Simulation summary

hybrid DFT (HSE06) gives an O vacancy with added H near the interface of amorphous HfO2 on amorphous SiO2 (5.5 Å into the amorphous SiO2 from interface 1) (remark: one site in one model; a metastable level; this method missed its lab check) an E(+1/0) − E$_{V}$, with E$_{V}$ of amorphous HfO$_{2}$ of 4.42 eV.